Simulation summary

At the DFT-LDA level, a B(O) center in La2BiO2 (lanthanum bismuth oxide) (No. 139) (1 in 10) (remark: doubtful: it includes the strain energy of another functional's geometry) shows a substitution energy of 8.67 eV. According to mBEEF, Ru substituting for Ta (6-fold site) in Ta4AlC3 (P63/mmc) (12.5% Ru) has a density of states within about 0.4 eV of the Fermi level of 0.337 states/eV per atom. According to GGA-PBEsol, a neutral Cu vacancy (site 2 of 7) in Cu14ZnGe (Amm2) (48-atom cell, from the pure elements) has a formation energy of 1.30 eV. According to rVV10, a 2D sheet of Sn2NbS4Se2 (No. 12) (3 layers) has a density of states within about 0.2 eV of the Fermi level of 0.260 states/eV per atom. According to HSE, t-hafnia (101) (11.7 Å film) has an electron affinity of 1.81 eV. When HfO2 (phase not stated) is measured, the electron affinity is 2.5 eV. At the GGA-PBEsol level, a Sn(Ni) center in MgNi2O4 (magnesium nickel oxide) (No. 63) (1 in 12) (remark: doubtful) shows a substitution energy of -1.87 eV. According to r²SCAN+D3(BJ), As substituting for Te in PtTe (R-3m) (1 in 14) has a lattice constant a of 3.943 Å, a lattice constant c of 20.08 Å, a mean distance from the doped site to its 3 nearest neighbours of 2.432 Å and a change in volume per atom of -1.200 %. At the HSE level, a Cl(Se) center (site 2 of 2) in In5Se6 (indium selenide) (No. 12) (16.7% Cl) shows a density of states within about 0.4 eV of the Fermi level of 0.005 states/eV per atom. At the HSE level, intermetallic Cu2Ag3PdSn2 (No. 6) shows a density of states within about 0.4 eV of the Fermi level of 0.267 states/eV per atom. At the Stillinger-Weber (force field) level, ZnHg2SeTe2 (No. 8) (remark: without LO-TO splitting) shows a highest zone-center phonon frequency of 289 cm⁻¹. According to SevenNet-0 (machine-learned potential), a neutral V(Zn) center in intermetallic Y3Zn2Ga (No. 123) (24-atom cell, from the pure elements) has a formation energy of 1.17 eV. At the SevenNet-0 (machine-learned potential) level, Pd3Te3Se (Cm) (remark: doubtful: it relaxed to a cell whose proportions differ from the given one's by over 8%) shows a formation energy of -0.37 eV per atom. At the GW (G0W0 from r²SCAN) level, a Sn(Bi) center in intermetallic Cs2LiBi (No. 63) (1 in 8) (remark: doubtful: the step to a band edge, which was taken from another method's bands, may not hold here) shows a theoretical widest gap near the Fermi level of 0.733 eV and a theoretical gap between filled and empty levels of 0.733 eV. At the PET-OMat-S (machine-learned potential) level, intermetallic PtNi8 (100) (No. 139) (3.7 Å film) shows a surface energy of 2.25 J/m². At the HSE level, the (110) surface of Cd2SeTe (I-42d) (6.7 Å film) shows a theoretical band gap of 2.25 eV. At the DFT-LDA level, γ-zirconium monohydride (101) (5.4 Å film) shows a surface energy of 1.84 J/m². At the SOGGA level, a neutral Sn(i) center in Nb4B2SnP (No. 187) (32-atom cell, from the pure elements) (remark: doubtful: it includes the strain energy of another functional's geometry) shows a formation energy of 6.03 eV. At the GGA-PBEsol level, Sn6Ge2Te3Se5 (No. 139) shows a volume of 26.7 Å³ per atom. At the SOGGA level, a neutral Li(i) center in Ba2Zr6O13 (barium zirconium oxide) (No. 12) (42-atom cell) shows a density of states within about 0.4 eV of the Fermi level of 0.243 states/eV per atom. At the HSE level, intermetallic Sc3Ir2Zn (110) (No. 123) (4.5 Å film) shows a theoretical band gap of 0.00 eV. According to r²SCAN, the (11-20) surface of Ga3AlP3Sb (R3m) (7.9 Å film) has an electron affinity of 4.05 eV. At the HSE level, a P(O) center (site 1 of 3) in NaH3N2C2O3 (No. 11) (1 in 12) shows a lattice constant a of 5.168 Å, a lattice constant b of 6.770 Å, a lattice constant c of 7.367 Å, a mean distance from the doped site to its nearest neighbour of 1.715 Å and a change in volume per atom of 6.576 %. At the PET-MAD-S 1.6 (machine-learned potential) level, a neutral C(i) center in Sc2Y2Ge2N (No. 139) (35-atom cell, from the pure elements) shows a formation energy of 1.47 eV. At the GGA-PBEsol level, a neutral V(O) center (next to 1 Te) in NiLa2Ba2Te2O12 (No. 148) (38-atom cell) shows a net spin moment of the cell of 4 μB and a largest spin moment on one atom of 1.545 μB. At the r²SCAN level, Ti substituting for Si in CsCl-type RuSi (Pm-3m) (1 in 16) shows a lattice constant a of 2.922 Å, a mean distance from the doped site to its 8 nearest neighbours of 2.569 Å and a change in volume per atom of 0.849 %. At the r²SCAN+D3(BJ) level, a 2D sheet of AlSCl (No. 156) (1 layer) (remark: doubtful) shows an electron affinity of 4.11 eV. According to r²SCAN, intermetallic ScZrGa4 (No. 44) has a lattice constant a of 4.016 Å, a lattice constant b of 6.616 Å, a lattice constant c of 7.914 Å, a density of 6.555 g/cm³, a mean distance to the nearest neighbour of 2.634 Å and a shortest distance between two atoms of 2.499 Å. At the GGA-PBEsol level, IrPt7Ni2 (Cm) shows a spin polarisation near the Fermi level of -16.03 %, a largest spin moment on one atom of 0.722 μB and an energy of mixing from Ir4Ni and Pt4Ni in the R-3m structure of 26.14 meV/atom. According to PET-MAD-S 1.6 (machine-learned potential), a neutral V(W) center in intermetallic NbW2Mo8 (No. 12) (33-atom cell, from the pure elements) has a formation energy of 3.15 eV. At the BEEF-vdW level, the (101) surface of Fe2CoB2 (iron cobalt boride) (No. 127) (7.6 Å film) shows a theoretical band gap of 0.00 eV. At the GGA-PBEsol level, GdAgSi (gadolinium silver silicide) (No. 189) shows a bulk modulus of 96 GPa. According to HSEsol, the (110) surface of La3Ag4Sn2Ge2 (lanthanum silver tin germanide) (No. 12) (19.4 Å film) (remark: doubtful: it includes the strain energy of another functional's geometry) has a surface energy of 1.19 J/m².